Simulation summary

* InTeS (Cmcm), Bi substituting for Te, 1 in 12: HSE06 mean density of states in a window of roughly ±0.4 eV centred on EF 0.129 states/eV per atom
* V2GaC MAX phase: r2SCAN+SOC mean density of states in a window of roughly ±0.4 eV centred on EF 0.560 states/eV per atom